## water-induced Si–O bond scission in aqueous Si(OH)F$_2$-OSiH$_3$ (a molecular model of SiO$_2$), 6 further explicit waters, in pure water, associative path
ωB97M-V/C-PCM//B3LYP-D4 results
remark: this method missed its lab check
ΔG(separated reactants → reactant complex) at 25 °C: 20.2 kJ mol⁻¹
Gibbs free energy of the first transition state (Si-O bond formation) relative to the separated reactants at 25 °C: 29.7 kJ mol⁻¹
ΔG of the first intermediate (adduct) vs. separated reactants at 25 °C: 23.2 kJ mol⁻¹
Gibbs energy ΔG of transition state 2 (transfer of hydrogen) relative to the infinitely separated reactants at 25 °C: 27.0 kJ mol⁻¹
second-intermediate free energy referenced to the free reactants (adduct, 25 °C): 25.1 kJ mol⁻¹
relative Gibbs energy of TS3 (Si-O scission and H transfer, 25 °C, separated reactants = 0): 36.0 kJ mol⁻¹

## reaction SiF$_3$-OAl(OH)$_2$(H$_2$O) + HF + H$_3$O⁺ (aqueous Si–O cleavage, Al silicate cluster model), 3 further explicit waters, etchant at 1 mol/L, its parts already together, associative path
ωB97M-V/SMD//B3LYP-D4 results
remark: this method missed its lab check; includes the metal's uptake of water; the metal may hold too few waters; forms with a further bridge, which can be much lower, were left out
ΔG(separated reactants → reactant complex) at 25 °C: -69.5 kJ mol⁻¹
Gibbs free energy of the first transition state (Si-F bond formation) relative to the separated reactants at 25 °C: -51.5 kJ mol⁻¹
ΔG of the first intermediate (adduct) vs. separated reactants at 25 °C: -73.9 kJ mol⁻¹
ΔG‡ of TS2 (2 H transfers) measured from the separated reactants at 25 °C: -36.0 kJ mol⁻¹
second-intermediate free energy referenced to the free reactants (adduct, 25 °C): -52.9 kJ mol⁻¹
G(TS3, Si-O forming) − G(separated reactants) at 25 °C: -40.9 kJ mol⁻¹

## the aqueous oxidation of the Si-Si bond of SiH(SiH3)2-SiH3 (a cluster model of silicon) by H2O2 with H3O⁺, 3 further explicit waters, etchant at 1 mol/L, its parts already together, one-step oxidation
ωB97M-V/C-PCM//B3LYP-D4 results
remark: this method missed its lab check
ΔG(separated reactants → reactant complex) at 25 °C: 34.5 kJ mol⁻¹
TS free energy vs. isolated reactants (2 new Si-O bonds, Si-Si and O-O cleaved, 3 H transfers) at 25 °C: 147.2 kJ mol⁻¹

## aqueous cleavage of the Si-Ge bond of SiH-Ge at a corner of a ten-atom cage cut from silicon and capped with H, as on a (111) face, with Si elsewhere (a cluster model of SiGe) by HF2⁻, 3 further explicit waters, etchant at 1 mol/L, associative path
ωB97M-V/C-PCM//B3LYP-D4 results
remark: this method missed its lab check
ΔG(separated reactants → reactant complex) at 25 °C: 36.6 kJ mol⁻¹
Gibbs free energy of the first transition state (Si-F bond formation) relative to the separated reactants at 25 °C: 57.9 kJ mol⁻¹
ΔG of the first intermediate (adduct) vs. separated reactants at 25 °C: 50.5 kJ mol⁻¹
Gibbs free energy of the second intermediate (bond cleaved, new group on the central atom) relative to the separated reactants at 25 °C: 76.1 kJ mol⁻¹
free energy of the H-transfer transition state TS3 relative to the isolated reactants at 25 °C: 82.7 kJ mol⁻¹
Gibbs free energy of the product complex relative to the separated reactants at 25 °C: -20.5 kJ mol⁻¹

## water-induced W–O bond scission in aqueous WO$_2$(OH)-OWO$_2$OH (a molecular model of WO$_3$), 1 further explicit water, in pure water, hydrolysis
r2SCAN-D4/SMD//B3LYP-D4 results
remark: this method missed its lab check; includes the metal's uptake of water; the metal may hold too few waters; forms with a further bridge, which can be much lower, were left out
ΔG(separated reactants → reactant complex) at 25 °C: -24.7 kJ mol⁻¹
transition-state Gibbs energy with respect to the separated reactants (W–O scission, 25 °C): 8.0 kJ mol⁻¹
Gibbs free energy of the product complex relative to the separated reactants at 25 °C: -0.1 kJ mol⁻¹

## SiO$_2$ etching by aqueous HF$_2$⁻ plus NH$_4$⁺ (cluster Si(OSiH$_3$)$_3$-OSiH$_3$, Si-O bond broken), 3 further explicit waters, etchant at 1 mol/L, its parts already together, associative path
ωB97M-V/SMD//B3LYP-D4 results
remark: this method missed its lab check
ΔG(separated reactants → reactant complex) at 25 °C: 35.6 kJ mol⁻¹
Gibbs free energy of the first transition state (Si-F bond formation) relative to the separated reactants at 25 °C: 55.4 kJ mol⁻¹
ΔG of the adduct intermediate with respect to the separate reactants at 25 °C: 40.3 kJ mol⁻¹
Gibbs free energy ΔG at 25 °C of the second transition state, involving cleavage of the Si–O bond and 2 hydrogen transfers, referenced to infinitely separated reactants: 60.5 kJ mol⁻¹
Gibbs free energy of the product complex relative to the separated reactants at 25 °C: 14.3 kJ mol⁻¹

## hydrolysis of the Al–O bond in the Al2O3 cluster model AlCl2(H2O)-OAl(OH)2(H2O) by H2O in aqueous solution, pure-water hydrolysis, 3 explicit water molecules added
ωB97M-V/SMD//B3LYP-D4 results
remark: this method missed its lab check; includes the metal's uptake of water; the metal may hold too few waters; forms with a further bridge, which can be much lower, were left out
ΔG(separated reactants → reactant complex) at 25 °C: -42.2 kJ mol⁻¹
transition-state Gibbs energy with respect to the separated reactants (Al–O scission, 25 °C): 5.4 kJ mol⁻¹
Gibbs free energy of the product complex relative to the separated reactants at 25 °C: -27.5 kJ mol⁻¹

## aqueous H$_2$O$_2$ + F⁻ oxidation of the Si–C bond of Si(OH)$_2$F–CH$_3$, a cluster model of low-κ OSG, 3 further explicit waters, etchant at 1 mol/L, its parts already together, multistep oxidation
LC-ωPBE-D3(BJ)/SMD//B3LYP-D4 results
remark: this method missed its lab check
ΔG(separated reactants → reactant complex) at 25 °C: 6.3 kJ mol⁻¹
Gibbs free energy of the first transition state (Si-O bond formation and 2 H transfers) relative to the separated reactants at 25 °C: 60.0 kJ mol⁻¹
ΔG of the adduct intermediate with respect to the separate reactants at 25 °C: 58.5 kJ mol⁻¹
G(TS2) − G(separated reactants), C–O forming, Si–C breaking, O–O breaking, H transfer, 25 °C: 169.1 kJ mol⁻¹
Gibbs free energy of the product complex relative to the separated reactants at 25 °C: -321.7 kJ mol⁻¹

## Ga–O bond cleavage in GaCl$_2$(H$_2$O)-OGa(OH)$_2$(H$_2$O) (a cluster model of Ga$_2$O$_3$) by HF together with H$_3$O⁺ in aqueous solution, 3 further explicit waters, etchant at 1 mol/L, its parts already together, a path on which the metal first binds the new group
ωB97M-V/SMD//B3LYP-D4 results
remark: this method missed its lab check; includes the metal's uptake of water; the metal may hold too few waters; forms with a further bridge, which can be much lower, were left out
ΔG(separated reactants → reactant complex) at 25 °C: -50.6 kJ mol⁻¹
Gibbs free energy of the first transition state (Ga-F bond formation) relative to the separated reactants at 25 °C: -35.1 kJ mol⁻¹
Gibbs free energy of the intermediate (bond intact, new non-water ligand on the metal) relative to the separated reactants at 25 °C: -56.3 kJ mol⁻¹
Gibbs free energy of the product complex relative to the separated reactants at 25 °C: -45.2 kJ mol⁻¹

## HF$_2$⁻-induced Ge-H bond rupture in the Ge(GeH$_3$)$_3$-H germanium cluster, with NH$_4$⁺, in water, 3 further explicit waters, etchant at 1 mol/L, its parts already together, direct path with no adduct
ωB97M-V/C-PCM//B3LYP-D4 results
remark: this method missed its lab check
ΔG(separated reactants → reactant complex) at 25 °C: 40.9 kJ mol⁻¹
ΔG$_{TS}$ relative to the free reactants at 25 °C (Ge–F formed, Ge–H broken, H transferred): 147.2 kJ mol⁻¹
Gibbs free energy of the product complex relative to the separated reactants at 25 °C: 28.3 kJ mol⁻¹

## F⁻-induced Si–C bond rupture in Si(OH)$_3$-CH$_2$Si(OH)$_3$ (a molecular model of SiC or SiCO) in aqueous media, 3 further explicit waters, etchant at 1 mol/L, associative path
r2SCAN-D4/SMD//B3LYP-D4 results
remark: this method missed its lab check
ΔG(separated reactants → reactant complex) at 25 °C: -3.3 kJ mol⁻¹
Gibbs free energy of the first transition state (Si-F bond formation) relative to the separated reactants at 25 °C: 31.5 kJ mol⁻¹
ΔG of the adduct intermediate with respect to the separate reactants at 25 °C: 29.5 kJ mol⁻¹
G$_{rel}$(TS2) at 25 °C (Si–C bond rupture and H transfer, separated reactants = 0): 113.8 kJ mol⁻¹
Gibbs free energy of the product complex relative to the separated reactants at 25 °C: -81.2 kJ mol⁻¹

## HF$_2$⁻-induced rupture of the Si–C bond of SiF$_3$-CH$_2$Si(OH)$_3$ (a molecular model of SiC or SiCO) in aqueous media, 3 further explicit waters, etchant at 1 mol/L, associative path
LC-ωPBE-D3(BJ)/SMD//B3LYP-D4 results
remark: this method missed its lab check
ΔG(separated reactants → reactant complex) at 25 °C: 12.5 kJ mol⁻¹
first transition-state free energy with respect to infinitely separated reactants (silicon–fluorine bond formation and hydrogen transfer, 25 °C): 22.6 kJ mol⁻¹
ΔG of the first intermediate (adduct) vs. separated reactants at 25 °C: -5.3 kJ mol⁻¹
ΔG$_{TS2}$ (Si-F bond forming + H transfer, T = 25 °C, relative to the free reactants): 35.4 kJ mol⁻¹
second-intermediate free energy referenced to the free reactants (adduct, 25 °C): 18.8 kJ mol⁻¹
Gibbs energy of the third transition state relative to the separated reactants (Si-C breaks and 3 H transfers, 25 °C): 105.7 kJ/mol